First-principles data

Formula & Space group & Method & Remark & Result \\
\hline
a-Al2O3 with a Ca3V overlayer & - & r2SCAN & a learned potential made the glass; this method failed a lab check: effective work function on HfO₂ & effective work function of the metal on the dielectric 3.35 eV \\
film of Ta2N(10-10) on BaBr2(001) & - & r2SCAN+rVV10 with HSE06 band edges & this method failed a lab check: a barrier's change between two metals on one substrate & n-SBH 1.17 eV; p-SBH 4.03 eV \\
C2/m TaSb2(001) on P63mc ZnO(11-20) & - & r2SCAN+rVV10 with HSE06 band edges & this method failed a lab check: a barrier's change between two metals on one substrate & n-SBH -0.0313 eV; p-SBH 2.55 eV \\
amorphous La0.8B0.2O1.5 on 4H-SiC & - & r2SCAN & a learned potential made the glass & density of the insulating layer 5.76 g cm⁻³; high-frequency dielectric constant of the insulator 3.98 \\
TlErS2(0001)/MoSe2(0001) & - & r2SCAN+rVV10 with HSE06 band edges & 4f levels left out & VBO (TlErS2 relative to MoSe2) 1.23 eV; CBO (TlErS2 relative to MoSe2) 1.64 eV \\
trigonal RaZnO2 & P3_121 & r2SCAN & - & magnetic moment 0.0 Bohr magnetons per atom \\
R-3c ZnCO3(10-14) on P42/m La2Pd2O5(111) & - & r2SCAN+rVV10 with HSE06 band edges & - & VBO (ZnCO3 relative to La2Pd2O5) -1.68 eV; CBO (ZnCO3 relative to La2Pd2O5) 1.30 eV \\
a-Sm0.9Nb0.1O1.6 on a 4H-SiC substrate & - & r2SCAN with hybrid band edges & a learned potential made the glass; 4f levels left out & hole barrier height 2.42 eV \\